Within HSE06+D3(BJ), C2H6Br5SeTa (Cmc21) (at 1 GPa) is found to have a V/N of 18 A^3/atom.
N2 Pb1 Zr1 (R-3m) was studied in PBEsol, where its lowest optical phonon frequency at Γ (imaginary shown as negative) equals -74.84 cm⁻¹.
C14H18Ag2Cl4As2 (C2/m) was studied in rVV10, where its V/N equals 12 A^3/atom.
Within HSE06+D3(BJ), CaSbTe3 (R-3) is found to have a computed Eg (direct) of 1.668 eV.
Within PET-OMat-S (machine-learned potential), Co1 Ti4 Zn3 (P4/mmm) is found to have a V/N of 15 A^3/atom.
Within PET-MAD-S 1.6 (machine-learned potential), Ti3InO (Cmcm) (at 3 GPa) is found to have a V/N of 15 A^3/atom.
Fe2Co (P-3m1) (+1.2% biaxial strain in the (0001) plane) was studied in HSE12s, where its computed E_gap equals 0.0 eV.
Lu1 Nb1 O6 Sr2 (C2/m) was studied in MACE-MPA-0 (machine-learned potential), where its bulk modulus B equals 137 GPa.